Computed values

Compound & Case & Method & Remark & E_ads − E_ads(clean surface), positive if weaker [eV] \\
\hline
BH2 adsorbed on Mo(110) with a precoverage of 1.7 (CH3)3CN nm⁻² & 1.75 nm² cell & optB88-vdW//rev-vdW-DF2 & the same calculation in rev-vdW-DF2 missed its lab check on clean surfaces; the clean surface's cell may differ in width & -0.09 \\
HF adsorbed on Ru(0001) with a precoverage of 3.9 CO nm⁻² & 1.02 nm² cell & optB88-vdW//rev-vdW-DF2 & the same calculation in rev-vdW-DF2 missed its lab check on clean surfaces; it binds differently on the clean surface & -0.18 \\